ZrGe2O6 (space group C2/c), substitutional La impurity at the Zr site, 1 in 4
functional: HSE
remark: doubtful: it includes the strain energy of another functional's geometry
energy of substitution: 3.90 eV

HfPd2Ag (space group P4/mmm), Sc substituting for Hf, 1 in 8
functional: rev-vdW-DF2
remark: doubtful: it includes the strain energy of another functional's geometry
energy of substitution: -0.37 eV

Sc3AuIn2 (space group P4/mmm), substitutional Sn impurity at the In site, 1 in 8
functional: WC
remark: doubtful: it includes the strain energy of another functional's geometry
energy of substitution: -0.32 eV

MoPt4 (space group C2/m), substitutional Zn impurity at the Pt site, 1 in 24
functional: HSE
energy of substitution: -0.90 eV

Sc2InAl3N6 (space group P-3m1), substitutional Ge impurity at the Al site (site 2 of 2), 1 in 12
functional: r²SCAN
energy of substitution: 4.17 eV

Mg2InSbN4 (space group Pmn2_1), substitutional Bi impurity at the Sb site, 1 in 4
functional: PET-OMat-S (machine-learned potential)
energy of substitution: 1.85 eV

K4PdP2S8 (space group P-1), substitutional Te impurity at the S site (site 4 of 4), 1 in 16
functional: r²SCAN
energy of substitution: 0.90 eV

Mg2Pb3S5 (space group C2/m), substitutional Bi impurity at the Mg site, 1 in 6
functional: rev-vdW-DF2
remark: doubtful: it includes the strain energy of another functional's geometry
energy of substitution: 2.66 eV

Ca2YAu2AgIn3 (space group Cm), substitutional Cd impurity at the Ca site, 1 in 6
functional: AM05
remark: doubtful: it includes the strain energy of another functional's geometry
energy of substitution: 1.43 eV

ZrIBr2 (space group Amm2), substitutional Se impurity at the I site, 1 in 8
functional: HSE06+D3(BJ)
energy of substitution: 0.14 eV

Y3Sc4N7 (space group R-3m), substitutional Zr impurity at the Y site (site 1 of 2), 1 in 9
functional: GGA-PBEsol
remark: doubtful: it relaxed to a cell whose proportions differ from the given one's by over 8%
energy of substitution: -1.02 eV

WMoSeTe3 (space group Pmm2), Sb substituting for Te (site 1 of 3), 1 in 12
functional: rVV10
energy of substitution: 1.11 eV

MgNi2 (space group Fd-3m), substitutional Ag impurity at the Ni site, 1 in 16
functional: DFT-LDA
energy of substitution: 0.60 eV

Cd2Zn2S3Se (space group R3m), substitutional Sb impurity at the Cd site (site 1 of 2), 1 in 8
functional: TM
remark: doubtful: it includes the strain energy of another functional's geometry
energy of substitution: 2.71 eV

germanium disulfide (GeS2) (space group Fdd2), substitutional Bi impurity at the Ge site (site 1 of 2), 1 in 12
functional: HSE
remark: doubtful: it includes the strain energy of another functional's geometry
energy of substitution: 1.91 eV

MgTiFe4 (space group F-43m), substitutional Ag impurity at the Mg site, 1 in 4
functional: WC
remark: doubtful: it includes the strain energy of another functional's geometry
energy of substitution: 0.68 eV

Hf4SSe6Te (space group P3m1), substitutional I impurity at the Se site (site 6 of 6), 1 in 24
functional: DFT-LDA
remark: doubtful: it includes the strain energy of another functional's geometry
energy of substitution: -0.11 eV

PbSn2S3 (space group P-3m1), Ag substituting for Pb, 1 in 4
functional: MACE-MPA-0 (machine-learned potential)
energy of substitution: 0.95 eV

wolframite-type gallium tantalate, substitutional Pt impurity at the Ga site, 1 in 4
functional: r2SCAN+D3(BJ)
energy of substitution: 5.35 eV

B5P2AsSb2 (space group C2), substitutional Bi impurity at the Sb site, 1 in 8
functional: HSE
remark: doubtful: the cell isn't fully relaxed
energy of substitution: 1.13 eV

GaAl3PAs3 (space group Amm2), substitutional Sn impurity at the As site (next to 4 Al), 1 in 18
functional: MACE-MPA-0 (machine-learned potential)
energy of substitution: 1.77 eV

La7Rh3 (space group P6_3mc), substitutional Ir impurity at the Rh site, 1 in 12
functional: PET-OMat-S (machine-learned potential)
energy of substitution: -0.19 eV

YRh2GaSi (space group P4/nmm), substitutional Zr impurity at the Y site, 1 in 8
functional: r²SCAN
remark: doubtful
energy of substitution: 0.91 eV

Ba3SrNb2O9 (space group P-3m1), substitutional Cl impurity at the O site (6-fold site), 1 in 18
functional: GGA-PBEsol
energy of substitution: 3.04 eV

wurtzite cadmium selenide (space group P6_3mc), substitutional vanadium impurity at the Cd site, 1 in 18
functional: GGA-PBEsol
remark: doubtful
energy of substitution: 1.17 eV

BaAu2SiSe4 (space group I222), substitutional Sb impurity at the Si site, 1 in 4
functional: DFT-LDA
remark: doubtful: it includes the strain energy of another functional's geometry
energy of substitution: 1.76 eV

ZrTi2NiSi4 (space group Pm), substitutional W impurity at the Zr site, 1 in 4
functional: TM
remark: doubtful: it includes the strain energy of another functional's geometry
energy of substitution: 1.67 eV

YCu2BiO2Se2 (space group P4mm), substitutional Zr impurity at the Y site, 1 in 4
functional: GGA-PBEsol
energy of substitution: 1.98 eV

Co4Al13 (space group Pnnm), Hg substituting for Al (site 8 of 15), 1 in 78
functional: HSE
energy of substitution: 1.24 eV

CaTiF6 (space group C2/m), Lu substituting for Ca, 1 in 4
functional: MACE-MPA-0 (machine-learned potential)
energy of substitution: -1.65 eV

ScNi2Ag (space group P4/mmm), Ti substituting for Sc, 1 in 8
functional: GGA-PBEsol
energy of substitution: 0.84 eV

Ca3Zn4 (space group C2/m), Li substituting for Zn (8-fold site), 1 in 20
functional: GGA-PBEsol
energy of substitution: 0.52 eV